We ran HSEsol on the (100) surface of Ag2Se (P212121) (4.5 Å film) and found that its IP is 6.12 eV.
We ran DFT-PBEsol on an O5Ta2(010) slab (Cmmm) (6.5 Å film) and found that its IP is 5.65 eV.